First-principles data

YKO2 (yttrium potassium oxide) (P63/mmc), at 1.5 GPa by r²SCAN => lattice parameter a 3.473 angstrom, c-axis lattice parameter 14.11 angstrom, mass density 3.605 g/cm3, mean nearest-neighbour distance 2.324 angstrom, mean distance between the yttrium site and the 6 closest atoms 2.293 angstrom
rhombohedral potassium niobate, +2% biaxial strain in the (0001) plane by GGA-PBE => lattice parameter a 5.842 angstrom, c-axis lattice parameter 7.005 angstrom, mass density 4.330 g/cm3, mean nearest-neighbour distance 2.056 angstrom, shortest O nearest-neighbour distance 1.875 angstrom, first-shell O bond distance (max.) 1.875 angstrom; vs observed: unstrained KNbO3 (perovskite type): density = 4.62 g/cm³ (X-ray cell volume)